PBEsol gives I substituting for S in Ag2ZnSnS4 (I-42m) (1 in 16) a ΔE_sub of 0.61 eV.
optB88-vdW predicts that Si substituting for Sb in Hf2Sb (I4/mmm) (1 in 16) (remark: doubtful: it includes the strain energy of another functional's geometry) has a ΔE_sub of -0.01 eV.
HSE06 predicts that a beryllium dopant on an indium site (Be_In) in phi-AgIn2 (No. 140) (substituted fraction x = 1/16) has a ΔE_sub of 1.47 eV.
r²SCAN predicts that Au substituting for Cu (site 1 of 4) in Cu10Sn3 (P63/m) (1 in 20) has a ΔE_sub of -0.10 eV.
PBEsol predicts that a chlorine dopant on a selenium site (Cl_Se) in Sc4BiTe2Se (No. 10) (substituted fraction x = 1/4) has a ΔE_sub of 1.17 eV.
rMS-RPBEl gives a beryllium dopant on a silicon site (Be_Si) in alpha-FeSi2 (substituted fraction x = 1/16) a ΔE_sub of -0.13 eV.
PET-OMat-S (machine-learned potential) gives a cadmium dopant on an indium site (Cd_In) in YSc2InN4 (No. 65) (substituted fraction x = 1/6) a ΔE_sub of 1.36 eV.
optB88-vdW gives an iron dopant on a zinc site (Fe_Zn) in ZnO (No. 216) (substituted fraction x = 1/16) (remark: doubtful: it includes the strain energy of another functional's geometry) a ΔE_sub of 1.25 eV.